With GGA-PBEsol, we obtain for CaCd2P2 (P-3m1) (-1.2% biaxial strain in the (0001) plane) a strain normal to the (0001) plane of 0.862 %.

Calculations on GaAlN$_{2}$ (P3m1, No. 156) (+1% biaxial strain in the (0001) plane) with GGA-PBEsol yield a strain normal to the (0001) plane of -0.514 %.

Calculations on ScInN$_{2}$ (R3m, No. 160) (+1.6% biaxial strain in the (0001) plane) with GGA-PBEsol yield a strain normal to the (0001) plane of -1.263 %.

Calculations on hexagonal ZnS (+3% biaxial strain in the (0001) plane) with GGA-PBEsol yield a strain normal to the (0001) plane of -1.806 %.

With GGA-PBEsol, we obtain for AlBAs$_{2}$ (R3m, No. 160) (-2.25% biaxial strain in the (0001) plane) a strain normal to the (0001) plane of 0.907 %.

Calculations on PtCoO2 (R-3m) (+3% biaxial strain in the (0001) plane) with GGA-PBEsol yield a strain normal to the (0001) plane of -1.500 %.

Calculations on wurtzite CdS (+1.5% biaxial strain in the (0001) plane) with GGA-PBEsol yield a strain normal to the (0001) plane of -1.441 %.

With GGA-PBEsol, we obtain for alpha-Ti (-1.6% biaxial strain in the (0001) plane) a strain normal to the (0001) plane of 1.429 %.